Simulation summary

With HSE06 on r2SCAN geometries, we obtain for an O atom (bonded to 3 In and 1 Zn; 3.20 Å from the defect) at an O vacancy holding one H (charge -1; as H on metal; the missing O was bonded to 1 In, 1 Ga and 1 Zn; nearest metals Zn at 1.6 Å, In at 2.0 Å, Ga at 2.5 Å, Zn at 3.1 Å and Zn at 3.5 Å) in InGaZnO4 (amorphous, quench rate = 270 K/ps) (remark: such values missed their lab check; a learned potential made the glass; it may ionize in a larger cell; metals trap two of the electrons, and in HSE06 such forms are almost never as stable as charge +1; includes a lasting rearrangement of the glass) a ¹⁷O NMR quadrupolar coupling parameter C_Q of -1.56 MHz.
With r2SCAN ΔSCF on r2SCAN+rVV10 geometries, we obtain for a Hf atom (bonded to 3 N and 5 C) of intact adsorbed HfCp(NMe2)3 on hydroxylated (-111) surface of monoclinic HfO2 with 2.3 terminal and 2.3 bridging OH groups per nm² (adsorbed at an areal density of 0.76/nm²) (remark: its lab check passed, but had no case like this; less sure for a transition metal in a compound) a ΔBE(Hf 4f7/2) vs. the substrate peak of -0.10 eV, a ΔBE_initial(Hf 4f7/2) vs. substrate peak of 0.00 eV and a final-state (screening) contribution to the Hf 4f7/2 binding energy shift from the substrate line of -0.10 eV.
Calculations on the reaction O-H* + MoO2Cl2 → O-MoO2Cl* + HCl at a full inhibitor layer of CF3COOH (bound by CF3COOH + OH* → C2O2F3* + H2O; 3.4 per nm²), less one molecule per cell, on amorphous SiO2 with 4.1 OH per nm² (1.45 nm² cell, gas at 10 Pa) with transition-state theory on ωB97M-V//r2SCAN+rVV10 (remark: not checked against measurements; one patch of a glass that a learned potential made; the slab has a lower form; with estimated vibrations) yield a log10 of the net rate per site in s⁻¹ at 250 °C, for this reaction in the absence of competing ones of -4.1, a log10 of the net rate per site in s⁻¹ at 400 °C, for this reaction in the absence of competing ones of -3.4 and a log10 of the net rate per site in s⁻¹ at 550 °C, for this reaction in the absence of competing ones of -3.0.
Calculations on the reaction Ru(EtCp)2 → C14H17Ru* + H* (by C-H scission; Ru(EtCp)2 = bis(ethylcyclopentadienyl)ruthenium) at a full inhibitor layer of 3-hexyne (bound by hexyne → C6H9* + ½ H2; 3.2 per nm²), less one molecule per cell, on clean ruthenium (0001) surface (surface cell area 1.57 nm², p = 10 Pa) with transition-state theory on r2SCAN+rVV10 (remark: not checked against measurements; with estimated vibrations) yield an Arrhenius activation energy of the surface reaction starting from the adsorbed state at 250 °C of 0.56 eV, a log₁₀ of the Arrhenius prefactor for the surface reaction starting from the adsorbed state, in s⁻¹, at 250 °C of 12.8, a log10(k/s⁻¹) from the adsorbed state at 250 °C of 7.4, a log k_b (base 10, backward reaction, s⁻¹) at 250 °C of 7.8 and a log10 of the reactive uptake coefficient at 250 °C of -4.6.